Simulation summary

Crystal  Space group  Method  Remark  Formation energy from the elements [eV/atom]
orthorhombic MgB2C2  Pnnm  r2SCAN  -  -0.27
Rb3Cr3SeS5  Cm  MACE-MPA-0 (machine-learned potential)  -  -0.86
orthorhombic Zn3Se2Te  C222  r2SCAN  -  -0.73
GaAl3SbAs3  P3m1  PBEsol  -  -0.29
tetragonal Cs2CaI4  I4/mmm  PET-MAD-S 1.6 (machine-learned potential)  -  -1.97
tetragonal CdZnGe2Bi4  I-4  optPBE-vdW  -  0.14
tetragonal AsVO4  I41/amd  HSE06  doubtful: it includes the strain energy of another functional's geometry  -1.62
Hg2SnGeP4  I-4  LDA  -  0.00
tetragonal NaMgAsO4  I-4  WC  -  -1.83
cubic Sc3Ge  Pm-3m  HSE06  -  -0.36
trigonal Ti3HfAl2C2  P3m1  r²SCAN+D3(BJ)-ATM+SOC  -  -0.80
monoclinic Ba2Ca2Zn2Bi3As  Cm  r2SCAN  -  -0.93
tetragonal ordered Ba0.25Ca0.75Se  P4/mmm  SG4  -  -1.92
trigonal Hf3VAl2C2  P3m1  HSE06  -  -0.68
NaLaLi2Cl6  R3  r2SCAN  -  -2.32
Zn5Cu4  I4/mmm  SG4  -  -0.08
monoclinic PdAu  Cm  PET-MAD-S 1.6 (machine-learned potential)  -  -0.06
orthorhombic Ba2Co3IrAs4  C222  r2SCAN  -  -0.68
trigonal Ga4Al2PSb5  P3m1  HSE06  doubtful: it includes the strain energy of another functional's geometry  -0.27
rhombohedral PdPtF6  R-3  r2SCAN  -  -1.40
Cu2CaSnSSe3  Cm  PBEsol  -  -0.65
triclinic MnAl2S2Se2  P1  SevenNet-l3i5 (machine-learned potential)  -  -0.87
chalcopyrite AgInS2  -  LDA  doubtful: it includes the strain energy of another functional's geometry  -0.47
monoclinic WNiPt3  Cm  PET-OMat-S (machine-learned potential)  -  -0.28
hexagonal La2Ni2GeP  P-6m2  LDA  -  -0.98
tetragonal BaCu2SiS4  I-42m  r2SCAN  -  -1.06
Pt2AgCu5  I4/mmm  r²SCAN+SOC  -  -0.07
Nb3Cu2  I4/mmm  SevenNet-0 (machine-learned potential)  doubtful: it relaxed to a cell whose proportions differ from the given one's by over 8%  0.06
hexagonal HfZrGeN  P-6m2  r2SCAN  -  -1.24
monoclinic Ag3SbS2Te2  C2  r²SCAN+D4  doubtful: it includes the strain energy of another functional's geometry  -0.11
rhombohedral TlAsS2  R3m  PBEsol  -  -0.23
monoclinic Fr3HBrCl  C2/m  HSE06  -  -1.32